DFT results

formula; symmetry; case; functional; remark; result; measured
Ge4SeTe3; Cm; -; DFT (LDA); -; "calculated widest band gap in the vicinity of the Fermi level 0.485 eV; calculated energy separation between the highest filled and lowest empty states 0.485 eV"; -
Ag2In5Sn; Cm; -; optPBE-vdW; doubtful: it includes the strain energy of another functional's geometry; heat of formation 0.08 eV/atom; -
In2S4Te(100); I4/m; 3.6 Å thick layer; WC; -; work function 6.02 eV; -
Pt2Rh3Ru5; P3m1; -; PET-OMat-S (machine-learned potential); -; "elastic stiffness c44 70.30 GPa; Poisson's ratio (Voigt–Reuss–Hill average) 0.327"; -
Cu5Ni4(110); I4/mmm; 10.5 Å thick layer; hybrid DFT (HSE06); doubtful: the cells may be in different spin or electronic states, so their differences needn't come from the stated change; "electronic density of states near the Fermi level (within about 0.2 eV) 0.293 states/eV per atom; spin polarisation of the electronic states near the Fermi level -6.69 %; largest local spin magnetic moment μ_spin 1.043 Bohr magnetons"; -
Zr4Ru3Rh; Amm2; -; DFT (r2SCAN); -; electronic density of states near the Fermi level (within about 0.4 eV) 0.555 states/eV per atom; -
Ba2BiI; R-3m; -; MS-PBEl; -; "calculated widest band gap in the vicinity of the Fermi level 1.149 eV; calculated energy separation between the highest filled and lowest empty states 1.149 eV"; -
InSb; P3m1; Te substituting for In, 1 in 18; HISS; doubtful; "calculated widest band gap in the vicinity of the Fermi level 0.329 eV; calculated energy separation between the highest filled and lowest empty states 0.329 eV; total spin magnetic moment of the cell 1 Bohr magnetons"; undoped InSb (cubic, F-43m): band gap = 0.18 eV (300 K)
BTe4Zr4; C2/m; Se on the Te site (4-fold site), on 1 of 12 sublattice sites; DFT (PBEsol); -; substitution energy -0.72 eV; -
Co2FeGa; P4/mmm; neutral Ga vacancy, pure-element reservoirs, 32-atom supercell; DFT (PBEsol); -; defect formation enthalpy ΔHf 3.00 eV; -
SrPd5Bi2; Immm; (001) surface, 11.5 Å film; optB86b-vdW; -; work function 4.42 eV; -
Cu2HgS2Se2Si(110); Fmm2; 8.3 Å thick layer; PET-OMAD-S (machine-learned potential); -; E_surf 0.57 J/m²; -
AgLa3Mg2; C2/m; Zr on the La site (next to 4 Ag, 6 La and 4 Mg), on 1 of 12 sublattice sites; DFT (r2SCAN); -; "a-axis lattice constant 5.555 Å; unit-cell parameter b 16.31 Å; length of lattice vector c 3.876 Å; mean dopant-site bond length (CN = 14) 3.436 Å; lattice volume change on a per-atom basis -2.875 %"; -
Ga4P3As; Pm; Si substituting for Ga (site 1 of 4), 1 in 16; r²SCAN+rVV10; doubtful: it includes the strain energy of another functional's geometry; substitution energy 1.05 eV; -
GaLa2Si3; Fmmm; K on the La site (next to 4 Ga and 8 Si), with 12.5% potassium; DFT (r2SCAN); -; electronic density of states near the Fermi level (within about 0.4 eV) 0.494 states/eV per atom; -
AlB2Ga2P5(010); Cm; 7.1 Å thick layer; r²SCAN+D4; -; E_surf 1.10 J/m²; -
In7Sn3; P63mc; -; BEEF-vdW; -; electronic density of states near the Fermi level (within about 0.4 eV) 0.520 states/eV per atom; -
HfIr10Ta5; P2/m; -; BEEF-vdW; doubtful: it includes the strain energy of another functional's geometry; heat of formation -0.62 eV/atom; -
YScSb; P4/nmm; (100) surface, 6.4 Å film; DFT (r2SCAN); -; E_surf 1.23 J/m²; -
BaPdS2; -; (110) slab, ~11 Å thick, outermost Ba replaced by Pb; hybrid DFT (HSE06); -; calculated lowest direct band-gap energy E_dir 1.785 eV; -
BaSr4Ca8; C2/m; -; DFT (PBEsol); -; cell volume per atom 45.3 Å³ per atom; -
chalcopyrite zinc tin antimonide; -; -; DFT (r2SCAN); -; cell volume per atom 31.6 Å³ per atom; -
HfTi2SiO8; Cmm2; neutral O vacancy (next to 1 Hf and 2 Ti), 48-atom cell, from the pure elements; DFT (r2SCAN); doubtful: the cell isn't fully relaxed; defect formation enthalpy ΔHf 5.96 eV; -
Ag2InZn; I4/mmm; -; DFT (PBEsol); -; K0 94 GPa; -
Pt3Te2Se; R32; -; mBEEF; -; electronic density of states near the Fermi level (within about 0.4 eV) 0.528 states/eV per atom; -
Hf5Sb2Sn; C2/c; Al on the Sn site, on 1 of 4 sublattice sites; MS-PBEl; doubtful: it includes the strain energy of another functional's geometry; substitution energy -0.51 eV; -
Ir3NiB3; R-3; -; PBEsol+DMFT; -; "largest local d moment surviving at long times in the paramagnet 0.062 Bohr magnetons; largest instantaneous d-shell magnetic moment 1.047 Bohr magnetons"; -
Ti2Ru3Sb2; R3m; Pb substituting for Sb (11-fold site), 1 in 14; DFT (r2SCAN); -; "a-axis lattice constant 4.382 Å; length of lattice vector c 21.28 Å; mean dopant-site bond length (CN = 11) 2.926 Å; lattice volume change on a per-atom basis 0.373 %"; -
Cu5NiSn2; Pmm2; -; MACE-MPA-0 (machine-learned potential); -; "G_VRH 39.53 GPa; E_Hill 106.6 GPa; highest phonon frequency at q = 0 for the cell used in the calculation 202.1 cm⁻¹; ΔE_mix vs. Pmmn Cu3Sn and Pmmn Ni3Sn -2.857 meV atom⁻¹; Poisson's ratio (Voigt–Reuss–Hill average) 0.348; longitudinal sound speed in the polycrystalline material 4.335 km s⁻¹"; -
Ni5Pt4(100); I4/mmm; 11.7 Å thick layer; DFT (r2SCAN); -; net spin moment 0.61 μ_B/atom; -
Mg4STe3; Pmn21; O on the S site, on 1 of 4 sublattice sites; DFT (r2SCAN); doubtful; substitution energy -1.38 eV; -
Ag2Al3(0001); R-3m; 10.8 Å thick layer; r²SCAN+D4; -; electronic density of states near the Fermi level (within about 0.2 eV) 0.372 states/eV per atom; -